Calculated properties

amorphous InGaZnO4 of low density (4.75 g/cm³), Ga atom (neighbours O at 1.79, 1.82, 1.82 and 1.92 Å; nearest metal Zn at 2.94 Å; 2.55 Å from the defect) at interstitial H (charge +1; as a hydroxyl; nearest metals Ga at 2.6 Å, In at 2.8 Å, Ga at 2.9 Å, Zn at 3.0 Å and Zn at 3.4 Å) / DFT (r2SCAN) (remark: not checked against measurements; a learned potential made the glass; without the cell's charged background, about 0.2 eV higher per unit of positive charge; with the core hole its sign may differ) / initial-state Ga 1s binding-energy shift (relative to its element's mean in the defect-free film): 0.48 eV / initial-state Ga 1s binding-energy shift (relative to the same atom without the defect): 0.64 eV